We ran HSE12s on the (110) surface of Ta4W3Mo4 (space group C2/m) (13.3 Å film) and found that its calculated energy gap is 0.00 eV.

When a Cr dopant on a Fe site (Cr_Fe) in GaFe3 (space group Pm-3n, No. 223) (1 out of 24) is calculated with GGA-PBEsol (remark: doubtful), the density of states N(E) averaged over approximately E_F ± 0.4 eV is 0.769 states/eV per atom, the spin polarization near the Fermi level is -7.16 %, the net magnetic moment of the simulation cell (spin only) is 46.43 Bohr magnetons and the maximum local spin moment is 2.306 Bohr magnetons.

When a S dopant on an O site (S_O) in GdRbO2 (space group R-3m, No. 166) (1 out of 14) is calculated with GGA-PBEsol, the lattice constant a is 3.556 angstrom, the unit cell dimension c is 19.70 angstrom, the average distance from the dopant site to its 3 nearest neighbors is 2.733 angstrom and the change in cell volume per atom is 3.981 %.

When fluorite-type MgF2 (space group Fm-3m) is calculated with HLE16, the hole conductivity effective mass (directional harmonic mean) is 2.392 m₀.